| compound | case | functional | remark | base-10 logarithm of the unimolecular rate constant from the adsorbed state in s⁻¹ at 250 °C |
|---|---|---|---|---|
| methyl-functionalized amorphous SiO2 (model of SiOCH) with 2.8 Si-CH3/nm² and 1.4 OH/nm² | reaction C-H* + RuO4 → C-(RuO4·H)* at a full inhibitor layer of HCOOH (bound by HCOOH + OH* → CHO2* + H2O; 1.4 per nm²), less one molecule per cell,, A = 1.45 nm², P = 10 Pa | transition-state theory on rev-vdW-DF2//r²SCAN+rVV10 | not checked against measurements; one patch of a glass that a learned potential made; the slab may have a lower form; with estimated vibrations | 0.5 |